DFT results

| Compound | Symmetry | Case | Functional | Result |
|---|---|---|---|---|
| PdNb2S6 | C2/m | ε_biax = +2.4% in the (010) plane, all other strains zero | r²SCAN+D3(BJ) | density of states within about 0.2 eV of the Fermi level 0.143 states/eV per atom; energy relative to the unstrained cell 8.367 meV/atom; mean in-plane stress, positive in tension 2.735 GPa |
| PtAl5 | P-3m1 | on the lattice of NiAl5 | MS0 | density of states within about 0.2 eV of the Fermi level 0.341 states/eV per atom |